Crystal & System & Theory & Remark & Result \\
\hline
Si$_{2}$N$_{2}$O (amorphous) & reaction Si-O + HF → Si-F + H-O of one molecule with one Si-O bond, at one 1.68 Å bond selected for a low product energy, attacked Si coordinated by 3 O and 1 N, leaving O by 2 Si, Si–O–Si angle 89° & r2SCAN+rVV10 & this method missed its lab check on reaction energies; a learned potential made the glass; other bonds change too; the molecule splits at another bond first & reaction energy relative to the gas-phase molecule and the pristine glass (negative = exothermic) -1.38 eV \\
surface reaction RuO(Me-amd)(ads) → RuO(ads) + Me-amd(ads) on Ru(10$\bar{1}$5) & Me-amd: N,N'-dimethylacetamidinate & rev-vdW-DF2 & this method puts whole depositions too far uphill & energy change of the surface reaction, each species adsorbed on its own -0.33 eV \\
Mo(CO)$_{2}$* dissociation into Mo(CO)* and CO* on N-precovered Mo(110) (10.7 N/nm²) & surface cell area 1.12 nm² & rev-vdW-DF2 & this method puts whole depositions too far uphill; the surface itself rearranges; the layer has a lower arrangement that the search missed & energy change of the surface reaction, each species adsorbed on its own -0.49 eV \\
reaction CCHCH$_{2}$CHCCH$_{2}$CH$_{2}$CO* + O* → CCHCH$_{2}$CHCCHCH$_{2}$CO* + OH* on the Ir(111) surface & - & rev-vdW-DF2 & not checked against measurements & energy change of the surface reaction, each species adsorbed on its own 0.21 eV \\
amorphous Y2O3 & reaction Y-O + HF → Y-F + H-O of one molecule with one Y-O bond, at one 2.25 Å bond picked as typical, with the attacked Y bonded to 6 O, and the leaving O to 4 Y at angles of 97°, 100° and 149° to the bond & PBE0-D3(BJ) on r2SCAN+rVV10 geometries & the same calculation in r2SCAN+rVV10 missed its lab check on reaction energies; a learned potential made the glass; other bonds change too; the search is unsure in glasses with a metal; the molecule falls apart with no barrier; the attacked bond doesn't fully break & reaction energy relative to the gas-phase molecule and the pristine glass (negative = exothermic) -0.71 eV \\
OH-terminated amorphous HfO$_{2}$ (6.7 OH nm⁻²) & reaction MoCl5 → MoCl4* + Cl* at a full inhibitor layer of acetylacetone (enol) (bound by Hacac + OH* → C5H7O2* + H2O; 3.3 per nm²), less one molecule per cell,, 1.19 nm² supercell & r2SCAN+rVV10 & not checked against measurements; one patch of a glass that a learned potential made; other bonds change too & reaction energy from the separated reactants to the adsorbed products -1.89 eV \\
amorphous Si$_{3}$N$_{4}$ surface with NH$_{2}$ and NH densities of 4.3 and 4.3 nm⁻², respectively, bearing Mo(cht)(CO)$_{2}$* formed from Mo(cht)(CO)$_{3}$ by CO elimination & reaction Mo(cht)(CO)2* + H2 → MoH(CO)2(cht·H)*, 1.16 nm² supercell & rev-vdW-DF2//r2SCAN+rVV10 & not checked against measurements; its edge-sharing tetrahedra may be unusually reactive; one patch of a glass that a learned potential made; the slab has a lower form & reaction energy from the separated reactants to the adsorbed products 0.45 eV \\
the reaction C2H5* → C2H4* + H* on W(110) & - & RPBE//rev-vdW-DF2 & not checked against measurements & energy change of the surface reaction, each species adsorbed on its own -0.55 eV \\
bare Co(0001) & reaction [C4H9S]* + MoO2Cl2 → Cl* + [C4H9S]MoO2Cl* at a full inhibitor layer of butanethiol (bound by BuSH → C4H9S* + ½ H2; 6.1 per nm²), less one molecule per cell,, 1.47 nm² cell & r2SCAN+rVV10 & not checked against measurements & reaction energy from the separated reactants to the adsorbed products -1.98 eV; reaction energy to the fully separated products, referenced to the separated reactants 0.85 eV \\
H/Si(110) (1 H on each first-layer Si) & reaction Si-H* + Si2H6 → Si-SiH3* + SiH4, 1.25 nm² supercell & r2SCAN+rVV10 & not checked against measurements & reaction energy from the separated reactants to the adsorbed products -0.34 eV; reaction energy to the fully separated products, referenced to the separated reactants -0.20 eV; desorption energy of the gaseous by-product 0.14 eV \\
elementary step *SiH$_{2}$F$_{2}$ → *SiHF$_{2}$ + *H on the Si/Ti-terminated (131) facet of TiSi$_{2}$ (C54 structure, a < b < c) & - & RPBE//rev-vdW-DF2 & not checked against measurements & energy change of the surface reaction, each species adsorbed on its own -0.44 eV \\
the reaction AlBr2Cl* → AlBrCl* + Br* on Al/Sc-terminated Al3Sc(111) & - & r2SCAN+rVV10//rev-vdW-DF2 & this method puts whole depositions too far uphill & energy change of the surface reaction, each species adsorbed on its own -0.23 eV \\
Si$_{2}$Cl$_{6}$* dissociation to 2 SiCl$_{3}$* on the Si termination of Mo$_{5}$Si$_{3}$(110) & - & r2SCAN+rVV10//rev-vdW-DF2 & not checked against measurements & energy change of the surface reaction, each species adsorbed on its own -1.78 eV \\
decomposition of adsorbed Co(CH$_{3}$N(CH$_{2}$)CH$_{2}$CH$_{2}$N(CH$_{3}$)CH$_{3}$) to an adsorbed Co atom and adsorbed CH$_{3}$N(CH$_{2}$)CH$_{2}$CH$_{2}$N(CH$_{3}$)CH$_{3}$ on the Si-terminated (111) surface of CoSi$_{2}$ & - & rev-vdW-DF2 & this method puts whole depositions too far uphill & energy change of the surface reaction, each species adsorbed on its own 0.30 eV \\
the reaction cyclo[CH2CH2CH2CH2CH2CH]* → cyclo[CH2CH2CH2CH2CHCH]* + H* on Mo/N-terminated β-Mo2N(001) & - & r2SCAN+rVV10//rev-vdW-DF2 & not checked against measurements & energy change of the surface reaction, each species adsorbed on its own -0.15 eV \\
OH-terminated amorphous SiO$_{2}$ (4.1 OH nm⁻²) & reaction [C2H3O2]* + WCl5 → Cl* + [C2H3O2]WCl4 at a full inhibitor layer of acetic acid (bound by AcOH + OH* → C2H3O2* + H2O; 3.4 per nm²), 1.45 nm² supercell & optB88-vdW//r2SCAN+rVV10 & not checked against measurements; one patch of a glass that a learned potential made; the slab has a lower form & reaction energy from the separated reactants to the adsorbed products -1.19 eV; reaction energy to the fully separated products, referenced to the separated reactants -0.08 eV \\
surface reaction SiCl$_{3}$N(CH$_{3}$)$_{2}$(a) → N(CH$_{3}$)$_{2}$(a) + SiCl$_{3}$(a) on Si-terminated MnP-structured RhSi(011) (axes b < a < c) & - & RPBE//rev-vdW-DF2 & not checked against measurements & energy change of the surface reaction, each species adsorbed on its own -0.72 eV \\
H-covered Si(001)-2×1, with one Ge atom just under the site & reaction H(g) + H* → H2(g) (abstraction by a radical) at a surface Si atom, 2.36 nm² surface cell & rev-vdW-DF2//r2SCAN+rVV10 & not checked against measurements & reaction energy with both reactants and products at infinite separation -1.28 eV; ΔE$_{rxn}$ from the separated reactants to the adsorbed products, prior to desorption -1.32 eV; desorption energy of the gaseous product 0.04 eV \\
hydrogenated amorphous silicon, with 10% H (modelled as H12Si108) & reaction Si-H + HF → Si-F + H2 of one molecule with one Si-H bond, at one 1.5 Å bond picked as typical, with the attacked Si bonded to H at 1.50, Si at 2.30, Si at 2.30 and Si at 2.36 Å, and the leaving H to 1 Si & r2SCAN+rVV10 & this method missed its lab check on reaction energies; a learned potential made the glass; some cells of the glass have a lower form & energy of reaction (referenced to the free gas and pristine glass, with the byproduct desorbed to the gas phase, negative when favorable) -1.00 eV \\
reaction AlCpI2* → AlCpI* + I* on Al-terminated θ-CuAl2(001) & - & rev-vdW-DF2 & this method puts whole depositions too far uphill; an adsorbate has partly split & energy change of the surface reaction, each species adsorbed on its own 0.13 eV \\
InGaZnO$_{4}$ (amorphous) & reaction Ga-O + H2 → Ga-H + H-O of one molecule with one Ga-O bond, for cleavage of one typical 2.01 Å bond between the Ga under attack (bound to 5 O) and the departing O (bound to 2 Ga and 2 Zn, at 89°, 106° and 126° to that bond) & PBE0-D3(BJ) on r2SCAN+rVV10 geometries & the same calculation in r2SCAN+rVV10 missed its lab check on reaction energies; a learned potential made the glass; other bonds change too; the search is unsure in glasses with a metal; reducing the cations instead may be far more favourable & reaction energy relative to the gas-phase molecule and the pristine glass (negative = exothermic) 1.09 eV \\
Nb(110) with 0.8×10¹⁴ F/cm² on its terrace & etch step *NbOF + *F → NbOF2(g) (the Nb is an adatom, and takes F from the terrace), 1.23 nm² surface cell & r2SCAN+rVV10 & not checked against measurements & ΔE$_{rxn}$ (to adsorbed products) 0.58 eV \\
reaction RhO(hfac)* → Rh(hfac)* + O* on Rh(211) & hfac: hexafluoroacetylacetonate & RPBE//rev-vdW-DF2 & this method puts whole depositions too far uphill & energy change of the surface reaction, each species adsorbed on its own -0.36 eV \\
amorphous Ta2O5 with 4.7 OH per nm² & reaction HfCpCl3 → Hf(C5H5)Cl2* + Cl* (HfCpCl3 = trichloro(cyclopentadienyl)hafnium), 1.27 nm² cell & HSE06-D3(BJ)//r2SCAN+rVV10 & not checked against measurements; one patch of a glass that a learned potential made; the slab has a lower form & reaction energy from the separated reactants to the adsorbed products -1.99 eV \\